Simulation summary

With LC-ωPBE-D3(BJ)/SMD//B3LYP-D4 with no outer waters, we obtain for the aqueous conversion of [Zn(C3H4N2)2(OH)(H2O)]⁺ (distorted tetrahedral, singlet, ligand bound by 2 ring N, protonated at ring N ×2) to [Zn(C3H4N2)2(OH)(H2O)2]⁺ (trigonal bipyramidal, singlet, ligand bound by 2 ring N, protonated at ring N ×2) (balanced by liquid water; ligand, in any protonation state: imidazole) (remark: not checked against measurements) a standard Gibbs free energy change at 25 °C of 18.4 kJ mol⁻¹.
Calculations on the aqueous conversion of [Mg(C2H3O2)(OH)(H2O)4] (octahedral, singlet, ligand bound by 1 carboxyl O) to [Mg(C2H3O2)(OH)(H2O)3] (octahedral, singlet, ligand bound by 2 carboxyl O) (balanced by liquid water; ligand, in any protonation state: acetate) with ωB97M-V/SMD//B3LYP-D4 with no outer waters (remark: not checked against measurements) yield a standard Gibbs free energy change at 25 °C of -3.0 kJ mol⁻¹.